| Formula | System | Theory | Remark | Result |
|---|---|---|---|---|
| C on Si's site near the interface of nitrided SiO2 on the polar faces of 4H-SiC | 1.1 Å into the 4H-SiC from interface 2, the C face, (000-1), of 4H-SiC against nitrided SiO2, at a site bonded to 2 C + 2 N | HISS | one site in one model; its depth differs with its charge; the same calculation in HSE06 missed its lab check | effective correlation energy U_eff at charge state -3 -0.05 eV |
| Si vacancy near the Si2N2O/Si(001) interface | 3.5 Å deep on the Si side of interface 2, 4 Si bonds at the site | TASK | one site in one model; a nearby site is lower; a lower state of another sort isn't counted; includes a wider rearrangement of the stack; the carrier is trapped on other atoms nearby; not converged with the cell's size; the same calculation in HSE06 missed its lab check | effective correlation energy U_eff at charge state -1 0.12 eV |
| V_Ga near the SiO2/(1-100)-oriented GaN interface | 6.3 Å inside the GaN layer from interface no. 1, 4-fold N coordination | hybrid DFT (HSE06) | one site in one model; the defect moves or rebonds away from this site; a broken-symmetry spin state; this method missed its lab check | effective correlation energy U_eff at charge state +2 0.06 eV; effective correlation energy U_eff at charge state +1 -0.26 eV |